gaseous Mg(EtCp)2⁻, doublet, anion of: bis(ethylcyclopentadienyl)magnesium by ωB97X-D3(BJ) (remark: the ion is at best metastable) → minimum Mg–C distance between central atom and ligand 2.446 angstrom, longest Mg(center)–C(ligand) distance 2.813 angstrom, EtCp-Mg-EtCp angle 142 degrees
gaseous MgCp(SMe) by PBE0-D3(BJ) → shortest centre–ligand Mg–C bond length 2.303 angstrom, d_max(Mg-C), center to ligand 2.307 angstrom, central-atom-to-ligand Mg-S distance 2.292 angstrom, intrinsic atomic orbital charge on the central Mg 1.60 e, Bader charge of the central Mg atom 1.65 e